Simulation summary

Compound	Case	Theory	Remark	Result
amorphous HfO2 with a surface OH density of 6.7 nm⁻²	C atom (in C4H10Al; bonded to 2 H, C and Al; one of 2 alike) of the adsorbed product of the step O-H* + AlEt3 → O-AlEt2* + C2H6, θ = 0.84 nm⁻²	r2SCAN+rVV10	one small patch, and a learned potential made the glass; the product may have lower forms	interatomic distance between bonded C and H atoms 1.10 Å; d(C–C) 1.54 Å; interatomic distance between bonded C and Al atoms 1.96 Å; height z (z = 0 at the top heavy atom of the adsorbate-free surface) 2.0 Å
SiO2/Si0.75Ge0.25(001) strained to Si	O atom (bonded to 1 H at 1.00 Å and 2 Si at 1.82 to 1.83 Å; bonded to the added H; at the interface) at interstitial H (charge +1; 1.0 Å into the amorphous SiO2 from the interface) in a stack	r2SCAN ΔSCF on HSE06 geometries	atoms' shifts narrowly missed their lab check; one small model of the interface; the alloy is an ordered stand-in	ΔEB(O 1s) relative to the same atom in the defect-free system 2.84 eV
reaction Ru(acac)2(CO)2* → Ru(CH3C(O)CHC(CH2)O)(acac)(CO)2* + H* on Ru(0001) precovered with 1.9 acac per nm²	1.59 nm² cell, acac: acetylacetonate	r2SCAN+rVV10//rev-vdW-DF2	the same calculation in rev-vdW-DF2 missed its lab check on clean surfaces' barriers	activation barrier relative to the adsorbed reactant 0.15 eV; coverage-induced shift of the transition-state energy from its clean-surface value, both relative to the gas phase 0.62 eV
bare (101) surface of anatase TiO2	surface Ti atom (bonded to 5 O, and to O of the adsorbate; 0.7 Å below the adsorbate-free surface's top heavy atom; one of 2 alike) beside reacted hexafluoroacetylacetone (enol) (split into C5HF6O2 (on Ti) and H (on O)), θ = 0.86 nm⁻²	r2SCAN on r2SCAN+rVV10 geometries	other products may be lower; less sure, as electrons probably drifted into a level that the hole pulls down	Bader charge on Ti in the core-hole state, including the charge of the hole 2.10 e